First-principles data

* rhombohedral Li<sub>4</sub>ZnP<sub>2</sub> [R3m, #160]: DFT (r2SCAN) volume per atom 14.1 A^3/atom
* monoclinic CaBiI [P2<sub>1</sub>/m, #11]: r²SCAN+rVV10 volume per atom 32.5 A^3/atom
* cubic SrYTl<sub>2</sub> [Fm-3m, #225]: DFT (PBEsol) volume per atom 28.9 A^3/atom
* orthorhombic KCu<sub>2</sub>BeS<sub>3</sub> [Pmm2, #25]: DFT (r2SCAN) electrical resistivity at 300 K 102.5 μΩ-cm
* tetragonal BaZnF<sub>4</sub> (barium zinc fluoride) [I4<sub>1</sub>/a, #88]: DFT (r2SCAN) electronic dielectric constant 2.25, lowest optical phonon frequency at Γ 48 cm^-1, ω<sub>max</sub>(Γ) with LO–TO splitting 498 cm^-1
* 1T-iridium ditelluride: r²SCAN+rVV10 magnetic moment 0.00 μB/atom
* ZrSnO4 [Pmn21]: hybrid DFT (HSE06) calculated bandgap energy 4.09 eV
* orthorhombic Cs<sub>3</sub>Tl<sub>4</sub>Ca<sub>2</sub>Cl<sub>11</sub> [Imm2, #44]: DFT (r2SCAN) density 3.87 g/cm³, decomposition energy ΔE<sub>d</sub> (compound minus competing phases) 47 meV per atom, atomisation energy per atom 3.40 eV per atom
* hexagonal MgRh<sub>3</sub>B<sub>4</sub> [P6<sub>3</sub>/m, #176]: DFT (r2SCAN) density 7.56 g/cm³, decomposition energy ΔE<sub>d</sub> (compound minus competing phases) 47 meV per atom, atomisation energy per atom 5.73 eV per atom, Fermi-level density of states 0.37 per eV per atom
* orthorhombic K<sub>2</sub>ZnTe<sub>2</sub> [Ibam, #72]: r²SCAN+rVV10 volume per atom 34.7 A^3/atom
* cubic TiH<sub>3</sub> (titanium trihydride) [Fm-3m, #225]: DFT (r2SCAN) volume per atom 5.6 A^3/atom
* chalcopyrite silver aluminium sulfide [I-42d, #122]: DFT (r2SCAN) electronic dielectric constant 5.26, lowest optical phonon frequency at Γ 37 cm^-1, ω<sub>max</sub>(Γ) with LO–TO splitting 492 cm^-1, mean polar phonon frequency 194 cm^-1
* orthorhombic Na<sub>2</sub>SnSe<sub>3</sub> [Cmc2<sub>1</sub>, #36]: r²SCAN+rVV10 heat of formation -0.89 eV per atom
* orthorhombic HfNbP [Pnma, #62]: DFT (r2SCAN) magnetic moment 0.00 μB/atom
* hexagonal CaPt<sub>2</sub> [P6<sub>3</sub>/mmc, #194]: DFT (r2SCAN) calculated bandgap energy 0.00 eV
* Ruddlesden-Popper Ba<sub>3</sub>Zr<sub>2</sub>S<sub>7</sub> [I4/mmm, #139]: r²SCAN+rVV10 (remark: or more) electron effective mass in the heaviest direction 50 m_e
* Hf<sub>3</sub>SnC<sub>2</sub> MAX phase: DFT (r2SCAN) planar-surface α<sub>s</sub> 46 %, plasmonic figure of merit −ε′/ε″ at 633 nm 0.00, reflectivity at 633 nm 53 %, T<sub>vis</sub> (daylight, 10 nm thick film) 27 %, reflectance difference between polarizations at 633 nm 13 points, median-to-maximum ratio of the plasma frequencies along the three principal axes 1
* tetragonal KICl [I4/mmm, #139]: r²SCAN+rVV10 density 3.10 g/cm³, atomisation energy per atom 2.72 eV per atom
* orthorhombic PrPt [Cmcm, #63]: r²SCAN+rVV10, from the Fermi surface mean intraband plasma frequency 5.27 eV
* RbMnAs [P4/nmm]: r²SCAN+rVV10 electron band mass 0.31 m_e
* KLiSiF6 [P312]: r²SCAN+rVV10 volume per atom 13.2 A^3/atom
* In2AsSeI [Pmn21]: r²SCAN+rVV10 calculated bandgap energy 0.85 eV
* orthorhombic GaSbO<sub>4</sub> (gallium antimonate) [Pnc2, #30]: hybrid DFT (HSE06) calculated bandgap energy 3.22 eV
* elpasolite Cs2NaBiF6: DFT (r2SCAN) density 5.29 g/cm³, decomposition energy ΔE<sub>d</sub> (compound minus competing phases) -18 meV per atom, atomisation energy per atom 3.86 eV per atom
* Lu(BF4)F2 [I-4]: DFT (r2SCAN) volume per atom 12.9 A^3/atom
* cubic Zr<sub>3</sub>Ni<sub>20</sub>P<sub>6</sub> [Fm-3m, #225]: DFT (r2SCAN) magnetic moment 0.00 μB/atom
* ε-NbN [P63/mmc]: linear response in PBEsol electron-phonon interaction constant λ 0.14 [measured: NbN (phase not stated): electron–phonon coupling constant 0.95 (femtosecond pump-probe reflectivity)]
* trigonal ZrNbO<sub>3</sub>(PO<sub>4</sub>) [P-3, #147]: DFT (r2SCAN) volume per atom 18.2 A^3/atom
* hexagonal TaSeS [P6<sub>3</sub>mc, #186], wavelength: 633, thickness: 200: PBEsol, from the optical spectrum Drude plasma frequency 3.33 eV
* tetragonal DyOBr [P4/nmm, #129]: r²SCAN+D4 lowest optical phonon frequency at Γ 73 cm^-1, ω<sub>max</sub>(Γ) with LO–TO splitting 594 cm^-1, smallest principal static dielectric constant 5.65
* trigonal SrZnSbH [P3m1, #156]: hybrid DFT (HSE06) calculated direct gap E<sub>g</sub>^dir 2.32 eV
* monoclinic PbSnS<sub>2</sub> [P2<sub>1</sub>, #4]: r²SCAN+rVV10 magnetic moment 0.00 μB/atom